Computed values

Formula, Space group, Method, Separation of the Weyl points nearest the Fermi level by HSE06 [Å⁻¹], Log10 of the conduction electrons per cm³ at 300 K by HSE06
YGeO, "P4/nmm, no. 129", HSE06 with spin-orbit coupling, 0.00, 21.8